| Compound | Case | Functional | Remark | Result |
|---|---|---|---|---|
| interstitial H in amorphous InGaZnO4 of low density (5.24 g/cm³) | 168-atom sample no. 8, Fermi level at the conduction band minimum, against ½H2 | HISS | a learned potential made the glass; the activation energy is too high, to judge by measurements | combined formation (lowest) and long-range migration energy, E_f + Eb, in the +1 charge state 1.10 eV |
| oxygen vacancy in amorphous In–Zn–O (In:Zn = 1:3) | mean over samples, Fermi level at the conduction band minimum, against ½O2 | r²SCAN | a learned potential made the glass; not checked against measurements | combined formation (lowest) and long-range migration energy, E_f + Eb, in the +2 charge state 2.79 eV |